DFT results

According to r2SCAN+rVV10, rhombohedral TlInBrCl (No. 160) has a nearest-neighbour In–Cl distance of 3.17 Å, a nearest-neighbour Tl–Cl distance of 3.19 Å and a nearest-neighbour In–Br distance of 3.26 Å.

According to r2SCAN+rVV10, hexagonal PbSe (No. 194) has a nearest-neighbour Pb–Se distance of 3.08 Å.

According to DFT (r2SCAN), La2NiSn6 (Amm2) has a nearest-neighbour Ni–Sn distance of 2.49 Å, a distance between nearest tin atoms of 2.86 Å and a nearest-neighbour La–Sn distance of 3.32 Å.

At the r2SCAN+rVV10 level, tetragonal Rb2TeI6 (No. 128) shows a nearest-neighbour Te–I distance of 2.95 Å and a nearest-neighbour Rb–I distance of 3.77 Å.

According to DFT (r2SCAN), La2AuZn3 (Fmmm) has a distance between nearest zinc atoms of 2.60 Å, a nearest-neighbour Au–Zn distance of 2.70 Å, a nearest-neighbour La–Zn distance of 3.23 Å and a nearest-neighbour La–Au distance of 3.24 Å.

According to DFT (r2SCAN), Ca3Ag (Pnma) has a nearest-neighbour Ca–Ag distance of 3.04 Å.

At the r2SCAN+rVV10 level, RbGe2Br5 (Cmcm) shows a nearest-neighbour Ge–Br distance of 2.59 Å and a nearest-neighbour Rb–Br distance of 3.44 Å.

At the r2SCAN+rVV10 level, Rb2Na2GeS4 (C2/c) shows a nearest-neighbour Ge–S distance of 2.22 Å, a nearest-neighbour Na–S distance of 2.68 Å and a nearest-neighbour Rb–S distance of 3.29 Å.

At the DFT (r2SCAN) level, triclinic Pd5Pt2Ag2 (No. 2) shows a nearest-neighbour Pd–Pt distance of 2.76 Å, a distance between nearest platinum atoms of 2.76 Å, a nearest-neighbour Pd–Ag distance of 2.77 Å and a distance between nearest palladium atoms of 2.78 Å.

At the DFT (r2SCAN) level, tetragonal Ni8Ga (No. 139) shows a distance between nearest nickel atoms of 2.44 Å and a nearest-neighbour Ni–Ga distance of 2.49 Å.

According to r2SCAN+rVV10, monoclinic Hg3NpSe2Cl6 (No. 12) has a nearest-neighbour Hg–Se distance of 2.54 Å and a nearest-neighbour Np–Cl distance of 2.59 Å.

According to r2SCAN+U, trigonal PaNbMoO6 (No. 163) has a nearest-neighbour Nb–O distance of 2.04 Å, a nearest-neighbour Mo–O distance of 2.17 Å and a nearest-neighbour Pa–O distance of 2.21 Å.